YAG (Y3Al5O12) (Ia-3d), Au on Al's site, on the 24d site with 4 O neighbours at a mean 1.77 Å / DD-RSH-CAM (remark: spin-orbit coupling matters here, and is left out; less sure for a partly filled d or f shell; the host's gap may be too wide) / (+/0) level relative to the valence band maximum 2.81 eV / (+/0) level's depth below the conduction band minimum 5.27 eV / (0/−) level relative to the valence band maximum 3.89 eV / (0/−) level's depth below the conduction band minimum 4.19 eV / (−/2−) level relative to the valence band maximum 4.61 eV / (−/2−) level's depth below the conduction band minimum 3.47 eV
c-Si, Sn<sub>Si</sub>–S<sub>Si</sub> complex, global-minimum configuration found for each charge state / r²SCAN / (2+/+) level relative to the valence band maximum 0.28 eV / rate of change with pressure of E<sub>T</sub> − E<sub>V</sub> for the (+2/+1) level -3 meV/GPa / pressure coefficient of the depth of the (+2/+1) charge transition level below the conduction band edge -14 meV/GPa
monoclinic ZrO<sub>2</sub>, point defect C<sub>O</sub>, O site with 4 Zr ligands, mean bond length 2.21 Å, net spin moment 0 μB when the charge is 0 and 1 μB when it is -1, metastable geometry at charge 0 / r²SCAN (remark: one charge is never the lowest (negative U); this method missed its lab check) / (0/−) level relative to the valence band maximum 1.47 eV / (0/−) level's depth below the conduction band minimum 2.68 eV
zircon-type HfSiO<sub>4</sub>, point defect As<sub>i</sub> / G₀W₀@r²SCAN + r²SCAN relaxation energies (remark: a lower state may be missing; the host's gap may be too narrow; not converged with the cell's size; not checked against measurements) / (+/−) level relative to the valence band maximum 4.56 eV / (−/3−) level relative to the valence band maximum 5.60 eV
Si2CN4 (Aea2), Zr on C's site / HSE (remark: less sure for a partly filled d or f shell; the host's gap may be too narrow) / (+/0) level relative to the valence band maximum 1.62 eV / (+/0) level's depth below the conduction band minimum 4.16 eV
Zn2SnO4 (P4122), Ir on Zn's site, on the 4a site with 6 O neighbours at a mean 2.13 Å / DD-RSH-CAM + a hydrogenic model with r²SCAN's band mass (remark: spin-orbit coupling matters here, and is left out; less sure for a partly filled d or f shell; the host's gap may be too wide) / (+/0) level relative to the valence band maximum 4.75 eV / (+/0) level's depth below the conduction band minimum 0.03 eV
one extra Sn atom in porous carbon-doped silicon oxide (SiCOH) with two methyl groups for each three Si, ensemble mean over amorphous models, lowest-energy site in each / r²SCAN+rVV10 on r²SCAN geometries (remark: not checked against measurements; the glass is a bond-switching model) / (2+/+) level relative to the valence band maximum 1.67 eV / (+/0) level relative to the valence band maximum 2.91 eV
sapphire (Al<sub>2</sub>O<sub>3</sub>), Hf<sub>Al</sub>–Ca<sub>Al</sub> complex, global-minimum configuration found for each charge state / HSE (remark: not checked against measurements) / (+/0) level relative to the valence band maximum 0.70 eV / rate of change with pressure of E<sub>T</sub> − E<sub>V</sub> for the (+1/0) level -4 meV/GPa / pressure coefficient of the depth of the (+1/0) charge transition level below the conduction band edge 55 meV/GPa
cubic Y2O3 (Ia-3), interstitial O, net spin 0 μB at charge +2 and 1 μB at charge +1 / r²SCAN (remark: one charge would lose its carrier to a band; the host itself traps this carrier about as well; this method missed its lab check) / (2+/+) level relative to the valence band maximum -0.40 eV / (2+/+) level's depth below the conduction band minimum 5.08 eV
cubic ordered Mg<sub>0.75</sub>Cd<sub>0.25</sub>Te (#215), point defect As<sub>Cd</sub>, ordered alloy / DD-RSH-CAM (remark: spin-orbit coupling matters here, and is left out) / (+/0) level relative to the valence band maximum 1.89 eV / (+/0) level's depth below the conduction band minimum 1.46 eV / (0/−) level relative to the valence band maximum 2.31 eV / (0/−) level's depth below the conduction band minimum 1.05 eV
cubic ordered AlSb<sub>0.75</sub>As<sub>0.25</sub> (#215), point defect Na<sub>Al</sub>, ordered alloy / r²SCAN+rVV10 with HSE06 band edges (remark: not converged with the cell's size; spin-orbit coupling matters here, and is left out) / (0/−) level relative to the valence band maximum 0.37 eV / (0/−) level's depth below the conduction band minimum 1.05 eV
bixbyite In<sub>2</sub>O<sub>3</sub>, O<sub>i</sub>–H<sub>i</sub> complex, μ<sub>tot</sub>(q = +1) = 0 μB, μ<sub>tot</sub>(q = 0) = 1 μB, q = +1 in a metastable atomic configuration / r²SCAN (remark: one charge is never the lowest (negative U); this method missed its lab check) / (+/0) level relative to the valence band maximum 0.76 eV / (+/0) level's depth below the conduction band minimum 0.91 eV